Simulation summary

We ran r2SCAN+rVV10 on Pca2₁ Hf0.5Zr0.5O2 with 6.25% Al on cation sites, compensated by vacancies on 1.56% of O sites ((111) film at -1% biaxial strain, one quasi-random Hf15Zr15Al2O63 cell, uniform polarization reversal through the tetragonal structure) (remark: this method missed its lab check; the tetragonal structure is distorted; real films switch at far lower fields) and found that its intrinsic coercive field from the maximum slope of the switching path, forward is 13.1 MV/cm and its backward-switching intrinsic E_c, from the steepest gradient of the energy–polarization path is 4.7 MV/cm.
We ran DFT-LDA on w-Ga0.75Sc0.25N:Gd with Gd at 8.33% of cation sites (stress-free, one quasi-random Ga32Sc12Gd4N48 cell, uniform polarization reversal through the layered hexagonal structure) (remark: the same calculation in r2SCAN+rVV10 missed its lab check; real films switch at far lower fields) and found that its intrinsic coercive field from the maximum slope of the switching path, forward is 20.7 MV/cm and its backward-switching intrinsic E_c, from the steepest gradient of the energy–polarization path is 20.2 MV/cm.
We ran r²SCAN on polar orthorhombic (Pca21) ZrO2 with Te on 3.12% of the cation sites (stress-free, one quasi-random Zr31TeO64 cell, uniform polarization reversal through the tetragonal structure) (remark: the same calculation in r2SCAN+rVV10 missed its lab check; real films switch at far lower fields) and found that its intrinsic coercive field from the maximum slope of the switching path, forward is 13.6 MV/cm and its backward-switching intrinsic E_c, from the steepest gradient of the energy–polarization path is 12.7 MV/cm.
We ran DFT-LDA on polar orthorhombic (Pca21) Hf0.5Zr0.5O2 with Ce on 18.8% of the cation sites (stress-free, one quasi-random Hf13Zr13Ce6O64 cell, uniform polarization reversal through the tetragonal structure) (remark: the same calculation in r2SCAN+rVV10 missed its lab check; real films switch at far lower fields) and found that its intrinsic coercive field from the maximum slope of the switching path, forward is 5.0 MV/cm and its backward-switching intrinsic E_c, from the steepest gradient of the energy–polarization path is 4.8 MV/cm.
We ran GGA-PBEsol on w-GaN:Yb with Yb at 4.17% of cation sites (stress-free, one quasi-random Ga46Yb2N48 cell, uniform polarization reversal through the layered hexagonal structure) (remark: the same calculation in r2SCAN+rVV10 missed its lab check; real films switch at far lower fields) and found that its intrinsic coercive field from the maximum slope of the switching path, forward is 37.5 MV/cm and its backward-switching intrinsic E_c, from the steepest gradient of the energy–polarization path is 37.5 MV/cm.
We ran DFT-LDA on polar orthorhombic (Pca21) HfO2 with Ti on 6.25% of the cation sites ((111) film at +2% biaxial strain, one quasi-random Hf30Ti2O64 cell, uniform polarization reversal through the tetragonal structure) (remark: the same calculation in r2SCAN+rVV10 missed its lab check; the tetragonal structure is distorted; real films switch at far lower fields) and found that its intrinsic coercive field from the maximum slope of the switching path, forward is 12.1 MV/cm and its backward-switching intrinsic E_c, from the steepest gradient of the energy–polarization path is 17.9 MV/cm.
When Pca2₁ Hf0.5Zr0.5O2 with 3.12% Sr on cation sites, compensated by vacancies on 1.56% of O sites (stress-free, one quasi-random Zr16Hf15SrO63 cell, uniform polarization reversal through the tetragonal structure) is calculated with GGA-PBEsol (remark: the same calculation in r2SCAN+rVV10 missed its lab check; real films switch at far lower fields), the intrinsic coercive field from the maximum slope of the switching path, forward is 10.3 MV/cm and the backward-switching intrinsic E_c, from the steepest gradient of the energy–polarization path is 8.2 MV/cm.
When Hf0.25Zr0.75O2 in the polar orthorhombic Pca2_1 phase (stress-free, one quasi-random Zr24Hf8O64 cell, uniform polarization reversal through the tetragonal structure) is calculated with GGA-PBEsol (remark: the same calculation in r2SCAN+rVV10 missed its lab check; real films switch at far lower fields), the intrinsic coercive field from the maximum slope of the switching path, forward is 12.4 MV/cm and the backward-switching intrinsic E_c, from the steepest gradient of the energy–polarization path is 12.4 MV/cm.